First-principles data

r2SCAN ΔSCF on r2SCAN+rVV10 geometries run on clean NiSi(010) (Pnma setting, b the shortest axis), Ge atom (bonded to 3 H, and to 2 Ni of the surface) of intact adsorbed GeH4, adsorbate coverage of 0.89 per nm² (remark: its lab check passed, but had no case like this; the thin slab distorts; the surface is metastable, as it has a lower form; partly dissociated, with a bond stretched by over 18%; a 3p hole stands in for the 3d one; at best metastable, as a reacted form is lower) finished: Fermi-referenced Ge 3d5/2 XPS binding energy calibrated to a single measured peak = 29.87 eV